Task: estimate the PBEsol result for FeCsS2 (space group Immm).
Answer: computed direct band gap 0.882 eV